Computed values

With HSE06, we obtain for NaLiMgZrSe4 (space group P2/m) (-0.5% uniaxial strain along [100]) a mean electron effective mass of 0.48 m_e. With PBEsol, we obtain for Ga3AlLi4O8 (space group P1) a mean electron effective mass of 0.42 m_e. Calculations on Ba4AsTe2I (space group I4/mmm) with LAK yield a mean electron effective mass of 0.39 m_e. With rVV10, we obtain for TaNbI6Br2 (space group C2) (+0.75% uniaxial strain along [010]) a mean electron effective mass of 1.23 m_e.